Calculated properties

At the r2SCAN+rVV10 level, AgHgSSbSe₂ (space group Cmc2₁, no. 36) shows an atomic volume of 25.9 A^3/atom.